Calculated properties

| Formula | Space group | Case | Method | Remark | E_stored (relaxed defect configuration) [eV] |
|---|---|---|---|---|---|
| Si₃N₄ | - | primary N recoil, β-Si3N4 structure, off the threefold axes, bonded to 3 Si, 182-atom cell at 0 K, kicked along [-0.28 -0.4 0.68 1], 27° from pointing at a bonded neighbour, on a line that passes 0.5 Å from the N atom 2.8 Å ahead, one trajectory after a recoil of 27.1 eV | HSE06 on r2SCAN geometries | not checked against measurements | 9.99 |
| ordered Si₀.₅Ge₀.₅ | F4̄3m | primary Si recoil, bonded to 4 Ge, 144-atom cell at 0 K, kicked along [-1 1 0.2], 43° from pointing at a bonded neighbour, on a line that passes 0.5 Å from the Si atom 3.9 Å ahead, one trajectory after a recoil of 11.9 eV | r2SCAN | not checked against measurements | 7.02 |